First-principles data

| formula | symmetry | case | theory | remark | result |
|---|---|---|---|---|---|
| Ga3Al2N2Sb2P | Cm | - | HSE06 | - | calculated band gap 0.00 eV |
| orthorhombic ordered In0.8Ga0.2P0.8Sb0.2(010) surface | Imm2, #44 | 4.2 Å thick film | TM | doubtful: it includes the strain energy of another functional's geometry | surface energy 0.54 J/m² |